First-principles data

PBEsol run on V2Se5 (vanadium selenide) (Pmmn) finished: ΔHf = -0.28 eV/atom
LAK run on Ga4PAs3 (Cm) finished: ΔHf = -0.49 eV/atom
PBEsol run on ZrTi2NbN4 (zirconium titanium niobium nitride) (P2/m) finished: ΔHf = -1.75 eV/atom
RPBE run on YInN2 (P4/mmm) finished: ΔHf = -0.71 eV/atom